| Formula | Space group | Case | Theory | Computed band gap [eV] | expt. |
|---|---|---|---|---|---|
| PbHgI₄ | C2/m | - | DFT-HSE06 | 1.75 | - |
| LiNbCl₆ | R3̄ | start: r²SCAN | GW (G0W0 from r2SCAN) | 4.01 | - |
| tetragonal LiYO2 | I41/amd | - | DFT-PBE | 4.19 | - |
| BiBO₃ | R3m | - | DFT-HSE06 | 4.44 | - |
| MgTiF₆ | Fm3̄m | - | DFT-r2SCAN | 5.19 | - |
| Si₂O₃I₂ | P321 | - | DFT-HSE06 | 5.13 | - |
| LiSrNi₄P₄ | P4/mmm | - | DFT-r2SCAN | 0.00 | - |
| Tl₂MoO₂F₄ | Cm | - | DD-r2SCANH with spin-orbit coupling | 5.26 | - |
| GaNbO₄ | P2/c | - | DFT-HSE06 | 4.70 | - |
| Sr3P4 | Fdd2 | - | DFT-r2SCAN | 1.11 | - |
| Ba(SeCN)₂ | C2/c | - | DFT-HSE06 | 4.50 | - |
| Ba₄ZrTi₃O₁₂ | R3m | - | r2SCAN+rVV10 | 2.56 | - |
| PtGeO₄ | Fdd2 | - | GW (G0W0 from r2SCAN) | 2.67 | - |
| Y6WO12 | R-3 | - | DFT-HSE06 | 4.70 | - |
| CaRhH₇ | Cm | - | DFT-HSE06 | 3.87 | - |
| tetragonal BiOBr | P4/nmm | - | DFT-HSE06 | 3.04 | band gap = 2.8 eV (matlockite (PbFCl type), approximate) |